DFT results

- hematite (Fe2O3), (10-11) face, O termination above Fe: r2SCAN+U surface energy 1.6 J/m²; vs experiment: Fe2O3 (haematite, R-3c): mean surface energy = 1.357 J/m² (surface free energy in vacuo)
- wurtzite BeTe(10-10) slab (space group P63mc, No. 186), BeTe termination above BeTe: DFT (r2SCAN) surface energy 0.4 J/m²